Computed values

According to r²SCAN + SOC, hexagonal LaCoP (P63/mmc, #194) has a magnetic anisotropy constant of 0.33 MJ/m³ and a magnetic anisotropy energy of 0.12 meV per magnetic atom.
According to r²SCAN + SOC, monoclinic Tl2AgVCl6 (C2/m, #12) has a magnetic anisotropy constant of 0.044 MJ/m³ and a magnetic anisotropy energy of 0.072 meV per magnetic atom.
At the r²SCAN + SOC level, tetragonal Ti3Co2Ni (P4/mmm, #123) shows a magnetic anisotropy constant of -0.10 MJ/m³ and a magnetic anisotropy energy of -0.025 meV per magnetic atom.
At the r²SCAN + SOC level, tetragonal MgVCo2 (P4/mmm, #123) shows a magnetic anisotropy constant of -0.42 MJ/m³ and a magnetic anisotropy energy of -0.069 meV per magnetic atom.
At the r²SCAN + SOC level, trigonal Rb2LiCrBr6 (P-3m1, #164) shows a magnetic anisotropy constant of 0.0002 MJ/m³ and a magnetic anisotropy energy of 0.0003 meV per magnetic atom.
According to r²SCAN + SOC, tetragonal CrNi9Zn2 (P4/mmm, #123) has a magnetic anisotropy constant of -0.094 MJ/m³ and a magnetic anisotropy energy of -0.015 meV per magnetic atom.
At the r²SCAN + SOC level, tetragonal LuFe2Si2 (I4/mmm, #139) shows a magnetic anisotropy constant of -1.79 MJ/m³ and a magnetic anisotropy energy of -0.42 meV per magnetic atom.
At the r²SCAN + SOC level, orthorhombic Sr2NiRh (Amm2, #38) shows a magnetic anisotropy constant of 0.18 MJ/m³ and a magnetic anisotropy energy of 0.061 meV per magnetic atom.
At the r²SCAN + SOC level, orthorhombic Mo2CoRh5 (Amm2, #38) shows a magnetic anisotropy constant of 0.13 MJ/m³ and a magnetic anisotropy energy of 0.088 meV per magnetic atom.
At the r²SCAN + SOC level, triclinic C9H14GdN3O10 (P-1, #2) shows a magnetic anisotropy constant of 0.060 MJ/m³ and a magnetic anisotropy energy of 0.13 meV per magnetic atom.
At the r²SCAN + SOC level, Ti4NbCo5 (P4/mmm) shows a magnetic anisotropy constant of -0.047 MJ/m³ and a magnetic anisotropy energy of -0.0079 meV per magnetic atom.
According to r²SCAN + SOC, orthorhombic LaMgCo (Cmcm, #63) has a magnetic anisotropy constant of 0.25 MJ/m³ and a magnetic anisotropy energy of 0.12 meV per magnetic atom.
At the r²SCAN + SOC level, tetragonal CoPt2 (I4/mmm, #139) shows a magnetic anisotropy constant of -1.58 MJ/m³ and a magnetic anisotropy energy of -0.41 meV per magnetic atom.
According to r²SCAN + SOC, orthorhombic Fe3Co3Ni2 (Immm, #71) has a magnetic anisotropy constant of 0.088 MJ/m³, a magnetic anisotropy energy of 0.0061 meV per magnetic atom, a magnetic anisotropy field of 0.11 T, a magnetic hardness parameter of 0.16 and a bound on the energy product of 166 kJ/m³.
At the r²SCAN + SOC level, Mn2Ni5Al (Fmmm) shows a magnetic anisotropy constant of 0.16 MJ/m³ and a magnetic anisotropy energy of 0.031 meV per magnetic atom.
At the r²SCAN + SOC level, orthorhombic Co3Ge (Cmcm, #63) shows a magnetic anisotropy constant of 0.45 MJ/m³, a magnetic anisotropy energy of 0.042 meV per magnetic atom, a magnetic anisotropy field of 1.0 T, a magnetic hardness parameter of 0.69 and a bound on the energy product of 236 kJ/m³.
According to r²SCAN + SOC, rhombohedral W2CrFe3 (R-3m, #166) has a magnetic anisotropy constant of -10.4 MJ/m³ and a magnetic anisotropy energy of -1.6 meV per magnetic atom.
At the r²SCAN + SOC level, La2Mg2Co15 (R-3m) shows a magnetic anisotropy constant of 1.56 MJ/m³, a magnetic anisotropy energy of 0.17 meV per magnetic atom, a magnetic anisotropy field of 3.7 T, a magnetic hardness parameter of 1.31 and a bound on the energy product of 229 kJ/m³.
At the r²SCAN + SOC level, rhombohedral MgNi9In2 (R-3m, #166) shows a magnetic anisotropy constant of -0.31 MJ/m³ and a magnetic anisotropy energy of -0.038 meV per magnetic atom.
At the r²SCAN + SOC level, MnP-type FeAs (Pnma) shows a magnetic anisotropy constant of 0.071 MJ/m³ and a magnetic anisotropy energy of 0.012 meV per magnetic atom.
At the r²SCAN + SOC level, tetragonal Zr4FeRu3 (P4/mmm, #123) shows a magnetic anisotropy constant of -0.067 MJ/m³ and a magnetic anisotropy energy of -0.057 meV per magnetic atom.
At the r²SCAN + SOC level, Ni2PtAl (P4/mmm) shows a magnetic anisotropy constant of 0.94 MJ/m³, a magnetic anisotropy energy of 0.14 meV per magnetic atom, a magnetic anisotropy field of 11 T, a magnetic hardness parameter of 5.05 and a bound on the energy product of 9 kJ/m³.
According to r²SCAN + SOC, hexagonal Zr2CoAl3 (P63/mmc, #194) has a magnetic anisotropy constant of 0.067 MJ/m³, a magnetic anisotropy energy of 0.042 meV per magnetic atom and a magnetic anisotropy field of 0.56 T.
According to r²SCAN + SOC, monoclinic TiFe2Pt8 (C2/m, #12) has a magnetic anisotropy constant of 1.30 MJ/m³, a magnetic anisotropy energy of 0.66 meV per magnetic atom, a magnetic anisotropy field of 5.8 T, a magnetic hardness parameter of 2.28 and a bound on the energy product of 62 kJ/m³.